First-principles data

compound; case; theory; remark; result
a single Ru adatom on Cu(111) with Ge in a quarter of its top layer; -; DFT-PBEsol; "the same calculation in r2SCAN+rVV10 missed its lab check on metal adatoms; functionals disagree on its spin; the added element's arrangement is assumed"; ΔE_ads from the free atom (negative = exothermic) -4.233 eV
amorphous Ga-Zn-O with Ga:Zn = 1:5; "O atom (bonded to 1 Ga and 2 Zn; 2.80 Å from the defect) at an O vacancy holding one H (charge +1; as H on metal; the missing O was bonded to 4 Zn; nearest metals Zn at 1.7 Å, Zn at 2.1 Å, Zn at 2.7 Å, Zn at 2.7 Å and Ga at 3.2 Å)"; DFT (r2SCAN); "not checked against measurements; a learned potential made the glass; without the cell's charged background, about 0.2 eV higher per unit of positive charge; with the core hole its sign may differ"; "initial-state O 1s core-level shift (CLS) from the mean O binding energy in the defect-free film -0.22 eV; initial-state oxygen 1s core-electron binding energy minus that of the same atom without the defect -0.09 eV"
c-CH2CH2CH2CHCH on IrAl(110) with mixed Al/Ir termination; -; r²SCAN+rVV10//rev-vdW-DF2; the same calculation in rev-vdW-DF2 missed its lab check on binding energies; "harmonic Gibbs free energy of adsorption at 10 Pa and 200 °C -0.29 eV; harmonic Gibbs free energy of adsorption at 10 Pa and 300 °C -0.01 eV; harmonic Gibbs free energy of adsorption at 10 Pa and 400 °C 0.26 eV"
trisilylamine adsorbed on bare Ge(100), with buckled dimers (p(2×2)); not dissociated, surface concentration 0.78E14 cm-2; r²SCAN+rVV10; at best metastable, as a reacted form is lower in r2SCAN+rVV10; "substrate deformation energy E_def,sub 0.16 eV; deformation energy of the adsorbate 0.42 eV; interaction energy of the strained adsorbate and surface in the distortion/interaction analysis -1.38 eV; nonlocal dispersion contribution to the adsorption energy -0.47 eV"